Ti2In2O7 (space group C2/m) was studied in LDA, where its average electronic part of the relative permittivity equals 4.594 and its mean long-wavelength refractive index equals 2.143.

Within PBEsol, Fr6O2IBr (space group P-6m2) is found to have an average electronic part of the relative permittivity of 3.934 and a mean long-wavelength refractive index of 1.984.

Au4Se4Br3F (space group P1) was studied in HLE16 (remark: doubtful), where its average electronic part of the relative permittivity equals 7.779 and its mean long-wavelength refractive index equals 2.789.

TiBi2CaO6 (space group R3) was studied in r2SCAN, where its average electronic part of the relative permittivity equals 5.595, its mean long-wavelength refractive index equals 2.365 and its optical birefringence (extraordinary minus ordinary) equals -0.133.

Ru3As10P2 (space group P-1) was studied in PBEsol (remark: doubtful), where its average electronic part of the relative permittivity equals 23.20 and its mean long-wavelength refractive index equals 4.817.

AlGaP2 (space group C2/m) was studied in AK13, where its average electronic part of the relative permittivity equals 8.768 and its mean long-wavelength refractive index equals 2.961.

CdHe2TiF6 (space group Fm-3m) was studied in EV93, where its average electronic part of the relative permittivity equals 2.312, its mean long-wavelength refractive index equals 1.520 and its optical birefringence (extraordinary minus ordinary) equals 0.000.

Within r2SCAN+D4, LaCO3F (space group P-62m) is found to have an average electronic part of the relative permittivity of 3.103, a mean long-wavelength refractive index of 1.762 and an optical birefringence (extraordinary minus ordinary) of 0.123.

Within PBEsol, LiLa2AuO2Te2 (space group P-4m2) (remark: doubtful) is found to have an average electronic part of the relative permittivity of 8.829 and a mean long-wavelength refractive index of 2.971.

Within PBEsol, ZnCdMg2Te2Se2 (space group Pmm2) (remark: doubtful) is found to have an average electronic part of the relative permittivity of 6.646 and a mean long-wavelength refractive index of 2.578.

Within PBEsol, ScRbTe2 (space group R-3m) (uniaxial strain ε = -1% along [1-100]) (remark: doubtful) is found to have an average electronic part of the relative permittivity of 8.448 and a mean long-wavelength refractive index of 2.907.

MgAlAsO (space group Pca21) was studied in r2SCAN+D3(BJ), where its average electronic part of the relative permittivity equals 6.342 and its mean long-wavelength refractive index equals 2.518.

Within PBEsol, SnBaS3 (space group C2/m) (remark: doubtful) is found to have an average electronic part of the relative permittivity of 7.431 and a mean long-wavelength refractive index of 2.726.

HgPbZn3S3Te2 (space group Cm) was studied in PBEsol (remark: doubtful), where its average electronic part of the relative permittivity equals 9.536 and its mean long-wavelength refractive index equals 3.088.

Hg2Li2RbCsTe4 (space group Cmm2) was studied in r2SCAN, where its average electronic part of the relative permittivity equals 5.032 and its mean long-wavelength refractive index equals 2.243.

AlAgSeTe (space group I212121) was studied in PBEsol (remark: doubtful), where its average electronic part of the relative permittivity equals 8.337 and its mean long-wavelength refractive index equals 2.887.

GaVO4 (space group Cmcm) was studied in r2SCAN, where its average electronic part of the relative permittivity equals 4.141 and its mean long-wavelength refractive index equals 2.035.

Within r2SCAN, TlCaSbBr2Cl4 (space group C2) is found to have an average electronic part of the relative permittivity of 3.523 and a mean long-wavelength refractive index of 1.877.

Within r2SCAN, AgBr (space group P42/mnm) is found to have an average electronic part of the relative permittivity of 3.882 and a mean long-wavelength refractive index of 1.970. In experiments on AgBr (Fm-3m), the electronic permittivity is 4.6 and the refractive index is 2.2 (infrared).

Hf3Ge3N8 (space group R-3m) (biaxially strained by +3% in the (11-20) plane) was studied in r2SCAN+D3(BJ)-ATM, where its average electronic part of the relative permittivity equals 7.913 and its mean long-wavelength refractive index equals 2.813.

Sr3Ra3S2O4 (space group P-1) was studied in PBEsol, where its average electronic part of the relative permittivity equals 4.594 and its mean long-wavelength refractive index equals 2.143.

SrSiN2 (space group I-42d) was studied in PBEsol, where its average electronic part of the relative permittivity equals 5.189, its mean long-wavelength refractive index equals 2.278 and its optical birefringence (extraordinary minus ordinary) equals -0.078.

Within AM05, CaPbWO6 (space group P312) is found to have an average electronic part of the relative permittivity of 5.410, a mean long-wavelength refractive index of 2.326 and an optical birefringence (extraordinary minus ordinary) of -0.633.

Within r2SCAN, Ca3SnF2 (space group Cmcm) (remark: doubtful) is found to have an average electronic part of the relative permittivity of 9.123 and a mean long-wavelength refractive index of 3.020.